Computed values

The (1 1 0) surface plane of Ag₂AlBS₄ (space group I4̄) (top layer S, then AgAl and, on the other side, top layer S, then AgB) was studied in r²SCAN, where its γ_avg equals 0.44 J/m^2, its empty surface state depth below EC equals 0.17 eV and its mean tensile surface stress averaged over in-plane directions equals 0.7 N/m.

Within r²SCAN, the (1 0 0) surface plane of AgGaSe₄Zn₂ (space group Pm) (top layer half a plane of Ag, then Se) is found to have a work function φ of 4.14 eV.

An interstitial H atom neighboring a C-on-Si substitution (Hᵢ–C_Si) in zinc-blende Si₀.₅Ge₀.₅ (compositionally ordered alloy) was studied in HSE06 (remark: C_Si–H_i can rearrange into a lower defect; C_Si(0) can rearrange into a lower defect), where its pairing energy (positive = bound) for (C_Si-Hᵢ)× formed from C_Si× + Hᵢ× equals 1.48 eV.

Within r²SCAN+rVV10, hole self-trapping in ordered Cd₀.₅Zn₀.₅Se (space group P3m1) (remark: no self-trapped carrier was found) is found to have a self-trapping energy EST of 0.00 eV.